Simulation summary

Within r2SCAN+rVV10, a freestanding (001)-oriented Hf0.5Zr0.5O2 thin film 6 cation layers thick, cut from the ferroelectric orthorhombic Pca2_1 phase (polar along c, alternating Hf/Zr cation planes, 26 Å² surface cell with 1 O per face exchanged for 2 Cl each, faces named after the polarization direction as cut) (remark: not checked against measurements; the film left that phase as it relaxed, and what it became depends on the search) is found to have an effective coordination number in cation layer 1 (counted from the polarization's positive face) of 5.4, an effective coordination number in cation layer 2 (counted from the polarization's positive face) of 6.6, an effective coordination number in cation layer 3 (counted from the polarization's positive face) of 6.8, an effective coordination number in cation layer 4 (counted from the polarization's positive face) of 6.8, an effective coordination number in cation layer 5 (counted from the polarization's positive face) of 6.7 and an effective coordination number in cation layer 6 (counted from the polarization's positive face) of 6.2.